orthorhombic Al5NbRu6(001) (Immm), 12.7 Å film
functional: SG4
calculated E_gap: 0.00 eV